Calculated properties

trigonal BaLaNi₂As₂ (space group P-3m1, trigonal), Sb_As, substitution level 1/8 by HSE06 hybrid DFT -> near-Fermi-level density of states (DOS, window half-width ≈ 0.4 eV) 0.304 states/eV per atom
Cu4Sn3Bi (space group Pmm2) by SG4 -> near-Fermi-level density of states (DOS, window half-width ≈ 0.4 eV) 0.367 states/eV per atom
hexagonal Ni₂Mo₃O₈ (space group P6₃mc, hexagonal) by r2SCAN meta-GGA (remark: doubtful: a label or description may not fit the structure that was computed) -> formation enthalpy -1.77 eV atom⁻¹
tetragonal Ru₂Co₂PtAl₅ (space group P4mm, tetragonal) by PBEsol+DMFT -> maximum dynamically screened moment of a d shell in the paramagnetic state 0.224 μ_B, maximum equal-time d-shell moment 1.367 μ_B
triclinic CuTa₂O₆ (space group P-1, triclinic), (001) slab, 5.9 Å thick by r2SCAN+SOC (remark: not the ground state) -> highest spin moment of any atom 0.687 μ_B, largest magnitude of the atomic orbital moment μL 0.036 μ_B
orthorhombic Sr₄STe₂Se (space group Cmmm, orthorhombic) by DFT (PBEsol) -> E_mix (ref. Sr₄SSe₃ and Sr₄STe₃, both Cmmm) 39.20 meV/atom
orthorhombic Cu₂HgSnS₄ (space group Pmn2₁, orthorhombic) by r2SCAN meta-GGA -> cell length a 7.854 Å, unit-cell parameter b 6.737 Å, lattice constant c 6.450 Å, density ρ 5.592 g/cm^3, average distance from each atom to its closest neighbor 2.352 Å, closest atom–atom distance 2.299 Å [lab value: Cu2HgSnS4 (tetragonal, I-42m): density 5.66 g/cm³ (calculated from X-ray cell)]
Ag2HgGeSSe3 (space group Cm), Bi substituting for Ge, 1 in 4 by r2SCAN meta-GGA -> cell length a 8.310 Å, unit-cell parameter b 8.359 Å, lattice constant c 7.333 Å, mean dopant-site bond length (CN = 4) 2.705 Å, lattice volume change on a per-atom basis 2.812 %
Cs₂AgFeCl₆ double perovskite, V_Cl[0], 40-atom supercell by ωB97X (remark: not the ground state) -> calculated occupied-unoccupied gap 5.368 eV, net μ_spin per cell 19 μ_B, highest spin moment of any atom 4.057 μ_B
ThCr2Si2-type SmCo₂Si₂ by SOGGA -> net magnetic moment μ 1.13 Bohr magnetons per atom
monoclinic HfS₂Br₂ (space group C2/m, monoclinic), freestanding sheet, layer number N = 1 by rev-vdW-DF2 -> E_vac − E_VBM 6.29 eV
orthorhombic PdAu₆In (space group Fmmm, orthorhombic) by DFT-LDA -> calculated bandgap 0.00 eV
monoclinic CsRbHOCl (space group Cm, monoclinic) by DFT (PBEsol) -> hole effective mass mh* harmonically averaged over directions 2.202 m_e, isotropic shear modulus μ (Hill approximation) 6.64 GPa, VRH-averaged elastic modulus E 17.43 GPa, Hill-averaged Poisson ratio 0.313, longitudinal wave velocity of the polycrystalline aggregate 2.643 km/s
trigonal SrCaAu₂Zn₂ (space group P-3m1, trigonal) by r2SCAN meta-GGA -> formation enthalpy -0.63 eV atom⁻¹
tetragonal CsMg₄As₃ (space group P4/mmm, tetragonal), S_As (8-fold site), substitution level 1/12 by HSE06 hybrid DFT -> calculated maximum gap around the Fermi energy 1.714 eV, calculated occupied-unoccupied gap 0.000 eV
tetragonal Mg₂Zn₃S₄Se (space group I-4m2, tetragonal), (100) slab, 3.9 Å thick by HSE12 -> E_vac − E_VBM 7.04 eV
monoclinic ZrTi₂PdNi₃P₄ (space group Pm, monoclinic) by SevenNet-l3i5 (machine-learned potential) -> bulk modulus B0 151 GPa
BaRu2Ge2 (space group Fddd), (010) surface, 13.1 Å film by HSE06 hybrid DFT (remark: doubtful: it includes the strain energy of another functional's geometry) -> specific surface energy 1.63 J/m2
cubic Co₄InS₈ (space group F-43m, cubic), (001) slab, 9.6 Å thick by r2SCAN meta-GGA -> near-Fermi-level density of states (DOS, window half-width ≈ 0.2 eV) 0.477 states/eV per atom
trigonal HfTiSe₂Te₂ (space group P3m1, trigonal), P_Te (site 2 of 4), substitution level 1/12 by r2SCAN+D3(BJ) -> near-Fermi-level density of states (DOS, window half-width ≈ 0.4 eV) 0.292 states/eV per atom
tetragonal LiMnSb (space group P4/nmm, tetragonal), V_Sb[0], 24-atom supercell by HLE16 (remark: doubtful: the moment doesn't fit the electron count, so bands are partly filled on this k-mesh) -> net μ_spin per cell 0.554 μ_B, highest spin moment of any atom 4.474 μ_B
orthorhombic Al₃Ga₂NP₄ (space group Imm2, orthorhombic) by DFT (PBEsol) -> formation enthalpy -0.50 eV atom⁻¹
rhombohedral Sc₃Pt₄In (space group R-3m, rhombohedral), (10-10) slab, 4.0 Å thick by HSE06 hybrid DFT -> near-Fermi-level density of states (DOS, window half-width ≈ 0.2 eV) 0.431 states/eV per atom
orthorhombic Ga₂AlN₃ (space group C222₁, orthorhombic), (110) slab, 12.7 Å thick by MACE-MPA-0+D3(BJ) (machine-learned potential) -> specific surface energy 3.22 J/m2
Ti2CoPd (space group P4/mmm), (110) surface, 9.9 Å film by DFT (PBEsol) -> near-Fermi-level density of states (DOS, window half-width ≈ 0.2 eV) 1.196 states/eV per atom, spin polarization ratio near the Fermi energy 2.15 %, highest spin moment of any atom 0.070 μ_B
TiPdNiAu, (100) film, about 8 Å thick by DFT-LDA -> near-Fermi-level density of states (DOS, window half-width ≈ 0.2 eV) 0.941 states/eV per atom
CaMgP2Se6 (space group R3), sheet, 1 layer by r2SCAN+D3(BJ) -> electron affinity χ 3.98 eV
trigonal GaAl₃As₄ (space group P3m1, trigonal), Ga_As[0] (site 4 of 4), 32-atom supercell by r2SCAN meta-GGA (remark: doubtful) -> net μ_spin per cell 0.113 μ_B, highest spin moment of any atom 0.022 μ_B
SrLaCuTe3 (space group Cmcm), Mg substituting for Cu, 1 in 6 by r2SCAN meta-GGA -> ΔE_sub -0.42 eV
orthorhombic YScGe₂ (space group Pmc2₁, orthorhombic) by BLYP -> calculated bandgap 0.00 eV
monoclinic Fe₃Co₈NiPd (space group Cm, monoclinic) by EAM (force field) -> V/N 11.6 Å^3/atom
HfNb5Mn4Ru2 (space group I4mm), far pair by HSE06 hybrid DFT -> near-Fermi-level density of states (DOS, window half-width ≈ 0.4 eV) 0.280 states/eV per atom